Computed values

Crystal  System  Theory  Remark  log10(k<sub>reverse</sub> [s⁻¹]) at 125 °C, incl. ZPE  log10(k<sub>reverse</sub> [s⁻¹]) at 400 °C, incl. ZPE
O vacancy near the interface of amorphous Al<sub>2</sub>O<sub>3</sub> on bixbyite In<sub>2</sub>O<sub>3</sub>(001)  0.0 Å into the amorphous Al2O3 from interface 2, total charge +1, reaction: H in the O vacancy → the vacancy + H on a nearby anion  HISS + transition-state theory with a kT/h prefactor  one path at one site in one model; the products have a lower arrangement; not checked against measurements  0.8  6.0
an O vacancy near the interface of amorphous Al2O3 on amorphous In3GaZn2O8  6.7 Å into the amorphous In3GaZn2O8 from interface 2, total charge +2, reaction: H in the O vacancy + H on a nearby anion → the vacancy + H2  HSE06 + transition-state theory with a kT/h prefactor  one path at one site in one model; an end point may not be fully relaxed; the end differs between HSE06 and r2SCAN; not checked against measurements  7.5  9.9
Si dangling bond with three O back bonds near the interface of SiO<sub>2</sub> on 4H-SiC{0001} polar faces  4.6 Å into the amorphous SiO2 from interface 1, the Si face, (0001), of 4H-SiC against SiO2, total charge 0, reaction: Si-H + HCl → Si-Cl + H2  RPBE + transition-state theory with a kT/h prefactor  one path at one site in one model; the products have a lower arrangement; not checked against measurements  -14.3  -2.9
N dangling bond (backed by two Si) near the interface of nitrided SiO2 on Si0.75Ge0.25(110) strained to Si  0.3 Å into the amorphous SiO2 from interface 2, total charge +1, reaction: N-H + H in a bond of the channel → bare N + H2  HSE06 + transition-state theory with a kT/h prefactor  one path at one site in one model; the atom ends bonded to another, not bare; a route with other bond changes is lower; not checked against measurements  -10.0  -0.4
O-vacancy defect near the interface of an amorphous SiO<sub>2</sub> film on amorphous InGaZnO<sub>4</sub>  1.6 Å into the amorphous SiO2 from interface 1, total charge +2, reaction: H in the O vacancy + H on a nearby anion → the vacancy + H2  HSE06 + transition-state theory with a kT/h prefactor  one path at one site in one model; an end point may not be fully relaxed; may include a change elsewhere in the stack; more than one step, with one saddle converged; not checked against measurements  10.0  11.4
host O atom near the interface of a-Al<sub>2</sub>O<sub>3</sub> on a-InGaZnO<sub>4</sub>  0.2 Å into the amorphous InGaZnO4 from interface 1, total charge +1, reaction: O-H → H on another O, sought towards the channel's middle  r2SCAN + transition-state theory with a kT/h prefactor  one path at one site in one model; not checked against measurements  10.7  11.8
near-interface O vacancy in SiO<sub>2</sub>/Si(001)  1.3 Å into the amorphous SiO2 from interface 1, total charge +1, reaction: Si-H-Si → Si-Si + H on a nearby anion  HSE06 + transition-state theory with a kT/h prefactor  one path at one site in one model; the products have a lower arrangement; not checked against measurements  -4.6  2.8
Si(001) surface covered with Si<sub>4</sub>O<sub>5</sub>N<sub>2</sub>  Si dangling bond (backed by three Si, a centre of the Pb family) near the interface, 0.9 Å into the Si from interface 1, total charge 0, reaction: Si• + H2 → Si-H + H  RPBE + transition-state theory with a kT/h prefactor  one path at one site in one model; the released atom ends up bonded, not free; the same calculation in HSE06 missed its lab check  10.9  11.9
O monovacancy near the interface of Al<sub>2</sub>O<sub>3</sub>-capped, Ga-terminated GaAs(001)  0.1 Å into the amorphous Al2O3 from interface 1, the upper cation-terminated (001) face of GaAs against Al2O3, total charge +1, reaction: H in the O vacancy → the vacancy + H on a nearby anion  HSE06 + transition-state theory with a kT/h prefactor  one path at one site in one model; the products have a lower arrangement; not checked against measurements  8.6  10.6
Si dangling bond back-bonded to two Si and one O near the interface of the HfO<sub>2</sub>/SiO<sub>2</sub>/Si(001) stack  0.6 Å into the Si from interface 1, the upper (001) face of Si against SiO2, total charge 0, reaction: Si-H + H2O → Si-OH + H2  HSE06 + transition-state theory with a kT/h prefactor  one path at one site in one model; the products have a lower arrangement; not checked against measurements  -7.3  1.2
near-interface Ge dangling bond backed by three O, GeO<sub>2</sub> on Ge(001)  3.7 Å into the amorphous GeO2 from interface 2, total charge 0, reaction: Ge-H + H′2 → Ge-H′ + HH′  HSE06 + transition-state theory with a kT/h prefactor  one path at one site in one model; the products have a lower arrangement; not checked against measurements  -23.7  -8.5
dangling bond on an As atom bonded to one Al, one Ga and one In, near the interface of Al<sub>2</sub>O<sub>3</sub> with As-terminated In<sub>0.5</sub>Ga<sub>0.5</sub>As(001)  1.1 Å into the In0.5Ga0.5As from interface 1, the upper As-terminated (001) face of In0.5Ga0.5As against Al2O3, total charge 0, reaction: among the atoms of As• + HF, a step that breaks F-H and forms As-H  r2SCAN + transition-state theory with a kT/h prefactor  one path at one site in one model; a more direct path may be much lower; not checked against measurements  4.2  8.0
O-vacancy defect near the interface of an amorphous HfO<sub>2</sub> film on amorphous InGaZnO<sub>4</sub>  2.0 Å into the amorphous InGaZnO4 from interface 2, total charge +1, reaction: H in the O vacancy → the vacancy + H on a nearby anion  r2SCAN + transition-state theory with a kT/h prefactor  one path at one site in one model; not checked against measurements  -4.4  2.9
a Si dangling bond (backed by two Ge and one O) near the interface of HfO2/SiO2 on Si0.75Ge0.25(001) strained to Si  0.4 Å into the Si0.75Ge0.25 from interface 4, the lower (001) face of Si0.75Ge0.25 against SiO2, total charge -1, reaction: Si-H + H in a bond of the channel → bare Si + H2  r2SCAN + transition-state theory with a kT/h prefactor  one path at one site in one model; the bonds that change differ from those named; an end point may not be fully relaxed; the products have a lower arrangement; the same calculation in HSE06 missed its lab check  6.7  9.4
an O vacancy near the interface of amorphous Al2O3 on β-Ga2O3(-201)  6.0 Å into the β-Ga2O3 from interface 1, total charge 0, reaction: the O vacancy + H2 → 2 H on its cations  r2SCAN+rVV10 + transition-state theory with a kT/h prefactor  one path at one site in one model; not checked against measurements  -11.4  -1.2
O-vacancy defect near the interface of an amorphous HfO<sub>2</sub> film on amorphous In<sub>3</sub>GaZn<sub>2</sub>O<sub>8</sub>  1.2 Å into the amorphous HfO2 from interface 2, total charge +2, reaction: H in the O vacancy + H on a nearby anion → the vacancy + H2  HSE06 + transition-state theory with a kT/h prefactor  one path at one site in one model; an end point may not be fully relaxed; may include a change elsewhere in the stack; not checked against measurements  8.8  10.7
near-interface V_O in a Hf<sub>0.5</sub>Zr<sub>0.5</sub>O<sub>2</sub>/SiO<sub>2</sub>/Si(001) heterostructure  0.1 Å into the amorphous Hf0.5Zr0.5O2 from interface 2, the first interface of SiO2 with Hf0.5Zr0.5O2, total charge 0, reaction: the O vacancy + H2 → 2 H on its cations  HSE06 + transition-state theory with a kT/h prefactor  one path at one site in one model; an end point may not be fully relaxed; not checked against measurements  -11.4  -1.3
regular Zn-O bond near the a-Al<sub>2</sub>O<sub>3</sub>/a-InGaZn<sub>4</sub>O<sub>7</sub> interface  0.1 Å into the amorphous InGaZn4O7 from interface 2, total charge 0, reaction: Zn-O + H2O → Zn-OH + H-O  RPBE + transition-state theory with a kT/h prefactor  one path at one site in one model; the bonds that change differ from those named; an end point may not be fully relaxed; more than one step, with one saddle converged; the path dips below its end; not checked against measurements  0.7  5.9
O-vacancy defect near the interface of an amorphous Al<sub>2</sub>O<sub>3</sub> film on amorphous InGa<sub>3</sub>Zn<sub>2</sub>O<sub>8</sub>  1.3 Å into the amorphous Al2O3 from interface 2, total charge +2, reaction: H in the O vacancy + H on a nearby anion → the vacancy + H2  r2SCAN + transition-state theory with a kT/h prefactor  one path at one site in one model; not checked against measurements  7.5  9.9
O-vacancy defect near the interface of an amorphous HfO<sub>2</sub> film on amorphous InGa<sub>3</sub>Zn<sub>2</sub>O<sub>8</sub>  0.2 Å into the amorphous HfO2 from interface 1, total charge 0, reaction: the O vacancy + H2 → 2 H on its cations  HSE06 + transition-state theory with a kT/h prefactor  one path at one site in one model; may include a change elsewhere in the stack; the products have a lower arrangement; not checked against measurements  2.4  6.9
silicon dangling bond back-bonded to three carbon atoms near the interface of Al<sub>2</sub>O<sub>3</sub> with the (0001) face of 4H-SiC  0.9 Å into the 4H-SiC from interface 1, the Si face, (0001), of 4H-SiC against Al2O3, total charge +1, reaction: among the atoms of Si-H + H in a bond of the channel, a step that breaks C-H, Si-H and Al-O and forms O-H  HISS + transition-state theory with a kT/h prefactor  one path at one site in one model; a more direct path may be much lower; an end point may not be fully relaxed; more than one step, with one saddle converged; the path dips below its end; not checked against measurements  -7.7  1.0
V_O near the amorphous-Al<sub>2</sub>O<sub>3</sub>/ZnO(11-20) interface  2.3 Å into the ZnO from interface 1, total charge +1, reaction: H in the O vacancy → the vacancy + H on a nearby anion  HISS + transition-state theory with a kT/h prefactor  one path at one site in one model; the products have a lower arrangement; not checked against measurements  8.0  10.2
Ge DB (Ge_2Si back-bonded) near SiO<sub>2</sub>/relaxed Si<sub>0.25</sub>Ge<sub>0.75</sub>(001)  0.5 Å into the Si0.25Ge0.75 from interface 2, total charge 0, reaction: Ge-H → bare Ge + H in a nearby bond  HSE06 + transition-state theory with a kT/h prefactor  one path at one site in one model; the products have a lower arrangement; this method missed its lab check  4.2  8.0
O-vacancy defect near the interface of an amorphous HfO<sub>2</sub> film on amorphous SiO<sub>2</sub>  1.2 Å into the amorphous HfO2 from interface 1, total charge +2, reaction: H in the O vacancy + H on a nearby anion → the vacancy + H2  HSE06 + transition-state theory with a kT/h prefactor  one path at one site in one model; an end point may not be fully relaxed; may include a change elsewhere in the stack; not checked against measurements  2.2  6.8
Ga dangling bond back-bonded to three N atoms near the Al<sub>2</sub>O<sub>3</sub>/Al<sub>0.25</sub>Ga<sub>0.75</sub>N(0001) interface  0.9 Å into the Al0.25Ga0.75N from interface 1, the Ga face, (0001), of Al0.25Ga0.75N against Al2O3, total charge 0, reaction: Ga-H + HF → Ga-F + H2  HSE06 + transition-state theory with a kT/h prefactor  one path at one site in one model; an end point may not be fully relaxed; the products have a lower arrangement; not checked against measurements  2.1  6.8
a Ga dangling bond (backed by two Sb and one O) near the interface of Al2O3 on Ga-terminated GaSb(001)  0.2 Å into the GaSb from interface 1, the upper cation-terminated (001) face of GaSb against Al2O3, total charge 0, reaction: Ga• + H2 → Ga-H + H  HSE06 + transition-state theory with a kT/h prefactor  one path at one site in one model; the released atom ends up bonded, not free; the products have a lower arrangement; not checked against measurements  2.2  6.8